Calculated properties

We ran a switching path (energies and Berry phases in r2SCAN+U) on LiMnF3 (R3c) and found that its ideal polarisation reversal field is 13.8 MV/cm.